Simulation summary

Task: estimate the DFT (r2SCAN) result for HfIn3Pd12 (space group P4/mmm).
Answer: mean Bader basin volume (Hf) 12.2 Å³, mean Bader basin volume (Pd) 16.6 Å³ and mean Bader basin volume (In) 14.7 Å³

Task: estimate the r²SCAN+rVV10 result for Cl4CuLiRb2 (space group Fddd).
Answer: mean Bader basin volume (Rb) 28.3 Å³, mean Bader basin volume (Li) 3.4 Å³, mean Bader basin volume (Cu) 14.7 Å³ and mean Bader basin volume (Cl) 33.0 Å³

Q: What does r²SCAN+rVV10 give for C15H13ClN2O2 (space group P-1)?
A: The mean Bader basin volume (C) is 10.1 Å³, the mean Bader basin volume (H) is 6.0 Å³, the mean Bader basin volume (O) is 15.6 Å³, the mean Bader basin volume (N) is 13.5 Å³ and the mean Bader basin volume (Cl) is 30.2 Å³.

Q: What does r²SCAN+rVV10 give for AgBi2Se4 (space group C2/m)?
A: The mean Bader basin volume (Ag) is 18.8 Å³, the mean Bader basin volume (Bi) is 23.7 Å³ and the mean Bader basin volume (Se) is 31.1 Å³.

Q: What does DFT (r2SCAN) give for FeSc3Si3 (space group Pnma)?
A: The mean Bader basin volume (Sc) is 11.4 Å³, the mean Bader basin volume (Fe) is 16.3 Å³ and the mean Bader basin volume (Si) is 22.4 Å³.

Q: What does r²SCAN+rVV10 give for As3Mg2Sr2 (space group C2/m)?
A: The mean Bader basin volume (Sr) is 19.9 Å³, the mean Bader basin volume (Mg) is 7.0 Å³ and the mean Bader basin volume (As) is 42.1 Å³.

Q: What does DFT (r2SCAN) give for Ag2MgSc (space group Fm-3m)?
A: The mean Bader basin volume (Sc) is 11.9 Å³, the mean Bader basin volume (Mg) is 6.4 Å³ and the mean Bader basin volume (Ag) is 28.6 Å³.

Task: estimate the DFT (r2SCAN) result for Al3Zn13 (space group Amm2).
Answer: mean Bader basin volume (Zn) 15.1 Å³ and mean Bader basin volume (Al) 13.4 Å³

Task: estimate the DFT (r2SCAN) result for PdRu (space group P4/nmm).
Answer: mean Bader basin volume (Ru) 13.5 Å³ and mean Bader basin volume (Pd) 14.9 Å³

Task: estimate the DFT (r2SCAN) result for Hf3Mn2Ni (space group P4/mmm).
Answer: mean Bader basin volume (Hf) 14.2 Å³, mean Bader basin volume (Mn) 16.8 Å³ and mean Bader basin volume (Ni) 17.3 Å³

Task: estimate the r²SCAN+rVV10 result for La6ScTe8 (space group R-3).
Answer: mean Bader basin volume (La) 25.1 Å³, mean Bader basin volume (Sc) 13.1 Å³ and mean Bader basin volume (Te) 41.6 Å³

Q: What does r²SCAN+U give for Ag2Br6U (space group R-3)?
A: The mean Bader basin volume (Ag) is 20.5 Å³, the mean Bader basin volume (U) is 20.1 Å³ and the mean Bader basin volume (Br) is 36.7 Å³.